[AM05] ordered Ga0.25Al0.75N [No. 121] (remark: doubtful): m_h* (harmonic average over directions) = 0.620 m0
[GGA-PBEsol] CaZnO2 [I41/amd] (remark: doubtful): m_h* (harmonic average over directions) = 1.155 m0
[GGA-PBEsol] Sr2ZnN2 [I4/mmm], +1.5% biaxial strain in the (001) plane (remark: doubtful): m_h* (harmonic average over directions) = 0.779 m0
[PW91] ordered PbS0.5Se0.5 [No. 156]: m_h* (harmonic average over directions) = 0.262 m0
[GGA-PBEsol] ScAl2N3 [No. 156], +3% strain along the [0001] axis, no transverse cell relaxation (remark: doubtful): m_h* (harmonic average over directions) = 0.995 m0
[r²SCAN] rock salt lithium chloride [No. 225]: m_h* (harmonic average over directions) = 1.147 m0
[r²SCAN] B3 aluminum phosphide: m_h* (harmonic average over directions) = 0.363 m0
[WC] hexagonal Li3Sb [P63/mmc]: m_h* (harmonic average over directions) = 0.437 m0